* vacancy-compensated La-doped Pca2₁ Hf0.5Zr0.5O2, La on 6.25% of cation sites and vacancies on 1.56% of O sites, single-domain (111) epitaxial film at -1% in-plane biaxial strain, single Hf15Zr15La2O63 SQS, 1 ∥ long axis, 3 ∥ polarization defined relative to the fluorite phase: r²SCAN+rVV10 (remark: not checked against measurements) piezoelectric tensor component e33 -1.67 C/m², piezoelectric tensor component e31 -1.34 C/m², piezoelectric tensor component e32 -1.72 C/m², piezoelectric tensor component e15 -0.29 C/m², piezoelectric tensor component e24 0.65 C/m²